Crystal & System & Functional & Work function φ [eV] \\
\hline
B1 scandium(III) nitride & (001) surface, slab thickness = 17.9 Å & GGA-PBEsol & 3.60 \\